With PBE, we obtain for Pb substituting for Sn in Ba2TiSnO6 (Fm-3m) (1 in 4) a calculated maximum gap around the Fermi energy of 1.444 eV and a calculated ε(lowest unoccupied) − ε(highest occupied) of 1.444 eV.

Calculations on the (100) surface of In4GaP2As3 (Imm2) (4.2 Å film) with r2SCAN (remark: doubtful: it includes the strain energy of another functional's geometry) yield a surface energy per unit area of 0.5 J/m².

Calculations on germanium on the aluminum site (Ge_Al) in C15 Al2Y (1 of 16 replaced) with PET-MAD-S 1.6 (machine-learned potential) yield a substitution energy E_sub of 0.0 eV.

Calculations on neutral interstitial nitrogen (N_i) in monoclinic Ge2N4Si (Cc) (supercell size: 28 atoms) with HSE06@PBE yield a calculated ε(lowest unoccupied) − ε(highest occupied) of 1.530 eV, a cell spin magnetic moment of 1 μB and a maximum local spin moment of 0.176 μB.